| Formula | Space group | Case | Theory | Result | experiment |
|---|---|---|---|---|---|
| Ga2AlP2Sb | I-4m2, tetragonal | - | PET-OMAD-S (machine-learned potential) | stiffness matrix element C44 46.34 GPa; ν (Hill average) 0.276; calculated Vickers hardness (empirical relation) 5.382 GPa; longitudinal acoustic velocity (polycrystalline average) 5.201 km/s; isotropic aggregate V_S 2.893 km/s; elastic-constant Debye temperature T_D 338.5 K | - |
| alpha-B | R-3m | at 7.5 GPa | PET-OMAD-S (machine-learned potential) | stiffness matrix element C44 222.2 GPa; ν (Hill average) 0.118; longitudinal acoustic velocity (polycrystalline average) 14.04 km/s; isotropic aggregate V_S 9.243 km/s; elastic-constant Debye temperature T_D 1582 K | B (phase not stated) at ambient pressure: Poisson's ratio 0.2, longitudinal speed of sound 13.9 km/s, transverse speed of sound 9 km/s, Debye temperature 1220 K |
| LaPdSi | P-6m2, hexagonal | - | MACE-MPA-0 (machine-learned potential) | stiffness matrix element C44 30.71 GPa; ν (Hill average) 0.342; longitudinal acoustic velocity (polycrystalline average) 3.998 km/s; isotropic aggregate V_S 1.957 km/s; elastic-constant Debye temperature T_D 231.5 K | - |
| KRhSe2 | R-3m, rhombohedral | - | PET-OMat-S (machine-learned potential) | stiffness matrix element C44 25.10 GPa; ν (Hill average) 0.264; longitudinal acoustic velocity (polycrystalline average) 4.065 km/s; isotropic aggregate V_S 2.302 km/s; elastic-constant Debye temperature T_D 266.4 K | - |
| OsPdBi | F-43m | - | PBEsol+SOC | stiffness matrix element C44 34.07 GPa; ν (Hill average) 0.422; longitudinal acoustic velocity (polycrystalline average) 3.597 km/s; isotropic aggregate V_S 1.323 km/s; elastic-constant Debye temperature T_D 164.9 K | - |
| Cd3Zn3SeTe5 | P3m1, trigonal | - | PET-MAD-S 1.6+D3(BJ) (machine-learned potential) | stiffness matrix element C44 13.97 GPa; ν (Hill average) 0.329; longitudinal acoustic velocity (polycrystalline average) 3.449 km/s; isotropic aggregate V_S 1.743 km/s; elastic-constant Debye temperature T_D 186.8 K | - |
| HfNiGe | P63mc | - | PET-OMat-S (machine-learned potential) | stiffness matrix element C44 99.89 GPa; ν (Hill average) 0.250; longitudinal acoustic velocity (polycrystalline average) 4.818 km/s; isotropic aggregate V_S 2.783 km/s; elastic-constant Debye temperature T_D 367.0 K | - |
| Li2TiF6 (lithium hexafluorotitanate) | P-31m, trigonal | - | PET-MAD-S 1.6+D3(BJ) (machine-learned potential) | stiffness matrix element C44 53.70 GPa; ν (Hill average) 0.223; longitudinal acoustic velocity (polycrystalline average) 6.261 km/s; isotropic aggregate V_S 3.737 km/s; elastic-constant Debye temperature T_D 574.2 K | - |
| Mg3HgS4 | P-43m, cubic | - | LDA | stiffness matrix element C44 24.66 GPa; ν (Hill average) 0.378; longitudinal acoustic velocity (polycrystalline average) 4.829 km/s; isotropic aggregate V_S 2.136 km/s; elastic-constant Debye temperature T_D 252.8 K | - |
| TaRh4Al5 | P4/mmm, tetragonal | - | SevenNet-0 (machine-learned potential) | stiffness matrix element C44 56.73 GPa; ν (Hill average) 0.401; longitudinal acoustic velocity (polycrystalline average) 5.521 km/s; isotropic aggregate V_S 2.244 km/s; elastic-constant Debye temperature T_D 312.1 K | - |
| Ge2BiSbTe5 | R3m, rhombohedral | - | rVV10 | stiffness matrix element C44 10.48 GPa; ν (Hill average) 0.300 | - |
| LiScPtSn | F-43m | - | PBEsol | stiffness matrix element C44 94.48 GPa; ν (Hill average) 0.270; longitudinal acoustic velocity (polycrystalline average) 4.718 km/s; isotropic aggregate V_S 2.650 km/s; elastic-constant Debye temperature T_D 343.3 K | - |
| Cu2Ni2AsP | P4mm, tetragonal | - | PET-OMat-S (machine-learned potential) | stiffness matrix element C44 5.21 GPa; ν (Hill average) 0.436 | - |
| CsRb2InCl6 | R3, rhombohedral | - | PET-OMat-S (machine-learned potential) | stiffness matrix element C44 6.23 GPa; ν (Hill average) 0.324; longitudinal acoustic velocity (polycrystalline average) 2.703 km/s; isotropic aggregate V_S 1.380 km/s; elastic-constant Debye temperature T_D 137.1 K | - |
| Zn2Hg3Te5 | I-4m2 | - | SevenNet-l3i5 (machine-learned potential) | stiffness matrix element C44 20.84 GPa; ν (Hill average) 0.328; longitudinal acoustic velocity (polycrystalline average) 2.891 km/s; isotropic aggregate V_S 1.461 km/s; elastic-constant Debye temperature T_D 150.9 K | - |
| KCsLi2S2 | P4mm, tetragonal | - | PET-MAD-S 1.6 (machine-learned potential) | stiffness matrix element C44 10.39 GPa; ν (Hill average) 0.235; longitudinal acoustic velocity (polycrystalline average) 3.860 km/s; isotropic aggregate V_S 2.270 km/s; elastic-constant Debye temperature T_D 258.1 K | - |
| Ag3Te2 | P-3m1, trigonal | - | PET-OMAD-S (machine-learned potential) | stiffness matrix element C44 21.12 GPa; ν (Hill average) 0.434; longitudinal acoustic velocity (polycrystalline average) 2.997 km/s; isotropic aggregate V_S 1.023 km/s; elastic-constant Debye temperature T_D 120.7 K | - |
| Cd4Hg2STe5 | P3m1, trigonal | - | Stillinger-Weber (force field) | stiffness matrix element C44 17.34 GPa; ν (Hill average) 0.314; longitudinal acoustic velocity (polycrystalline average) 3.310 km/s; isotropic aggregate V_S 1.722 km/s; elastic-constant Debye temperature T_D 180.3 K | - |
| CuPd2In3 | P-3m1 | - | SevenNet-0 (machine-learned potential) | stiffness matrix element C44 8.41 GPa; ν (Hill average) 0.458; longitudinal acoustic velocity (polycrystalline average) 3.551 km/s; isotropic aggregate V_S 0.991 km/s; elastic-constant Debye temperature T_D 128.8 K | - |
| In3Al3PAs5 | P3m1 | - | MACE-MPA-0 (machine-learned potential) | stiffness matrix element C44 23.41 GPa; ν (Hill average) 0.311; calculated Vickers hardness (empirical relation) 4.205 GPa; longitudinal acoustic velocity (polycrystalline average) 4.780 km/s; isotropic aggregate V_S 2.502 km/s; elastic-constant Debye temperature T_D 281.8 K | - |
| SrAuAs | P63/mmc, hexagonal | - | PET-OMAD-S (machine-learned potential) | stiffness matrix element C44 29.13 GPa; ν (Hill average) 0.260; longitudinal acoustic velocity (polycrystalline average) 3.651 km/s; isotropic aggregate V_S 2.080 km/s; elastic-constant Debye temperature T_D 238.4 K | - |
| ZrVSn | P4/nmm, tetragonal | - | PET-MAD-S 1.6 (machine-learned potential) | stiffness matrix element C44 60.61 GPa; ν (Hill average) 0.352 | - |
| half-Heusler HfRhBi | - | - | r2SCAN | stiffness matrix element C44 55.45 GPa; ν (Hill average) 0.323; longitudinal acoustic velocity (polycrystalline average) 4.130 km/s; isotropic aggregate V_S 2.112 km/s; elastic-constant Debye temperature T_D 253.1 K | - |
| Sr3Sc2Ag2O5Se2 | I4/mmm, tetragonal | - | MACE-MPA-0 (machine-learned potential) | stiffness matrix element C44 37.35 GPa; ν (Hill average) 0.273; longitudinal acoustic velocity (polycrystalline average) 4.918 km/s; isotropic aggregate V_S 2.746 km/s; elastic-constant Debye temperature T_D 351.3 K | - |
| CrP2 | P-6m2 | - | PBEsol | stiffness matrix element C44 99.11 GPa; ν (Hill average) 0.270; longitudinal acoustic velocity (polycrystalline average) 7.529 km/s; isotropic aggregate V_S 4.224 km/s; elastic-constant Debye temperature T_D 581.5 K | - |
| NbRuRhAl | P4mm, tetragonal | - | PET-MAD-S 1.6 (machine-learned potential) | stiffness matrix element C44 85.07 GPa; ν (Hill average) 0.365; longitudinal acoustic velocity (polycrystalline average) 5.464 km/s; isotropic aggregate V_S 2.519 km/s; elastic-constant Debye temperature T_D 344.3 K | - |
| Sr3PBr3 | Pm-3m, cubic | - | LDA | stiffness matrix element C44 12.55 GPa; ν (Hill average) 0.276; longitudinal acoustic velocity (polycrystalline average) 4.199 km/s; isotropic aggregate V_S 2.337 km/s; elastic-constant Debye temperature T_D 246.0 K | - |
| YZnAs | P-6m2, hexagonal | - | PET-OMat-S (machine-learned potential) | stiffness matrix element C44 50.36 GPa; ν (Hill average) 0.316; longitudinal acoustic velocity (polycrystalline average) 4.249 km/s; isotropic aggregate V_S 2.204 km/s; elastic-constant Debye temperature T_D 269.1 K | - |
| Y4ZnAl | P4/mmm, tetragonal | - | PET-OMat-S (machine-learned potential) | stiffness matrix element C44 40.18 GPa; ν (Hill average) 0.273; longitudinal acoustic velocity (polycrystalline average) 4.235 km/s; isotropic aggregate V_S 2.366 km/s; elastic-constant Debye temperature T_D 262.5 K | - |
| CoCuAl2 | Fm-3m | - | HSE06 | stiffness matrix element C44 117.8 GPa; ν (Hill average) 0.317; longitudinal acoustic velocity (polycrystalline average) 6.414 km/s; isotropic aggregate V_S 3.320 km/s; elastic-constant Debye temperature T_D 482.4 K | - |
| CaHfSb | P4/nmm, tetragonal | - | PET-OMat-S (machine-learned potential) | stiffness matrix element C44 33.35 GPa; ν (Hill average) 0.267; longitudinal acoustic velocity (polycrystalline average) 3.845 km/s; isotropic aggregate V_S 2.168 km/s; elastic-constant Debye temperature T_D 241.2 K | - |
| ilmenite-type magnesium metagermanate | R-3, rhombohedral | - | PBEsol | stiffness matrix element C44 85.62 GPa; ν (Hill average) 0.264; longitudinal acoustic velocity (polycrystalline average) 7.947 km/s; isotropic aggregate V_S 4.502 km/s; elastic-constant Debye temperature T_D 697.0 K | longitudinal speed of sound 7.97 km/s (ilmenite structure, polycrystal), transverse speed of sound 4.21 km/s (ilmenite structure, polycrystal) |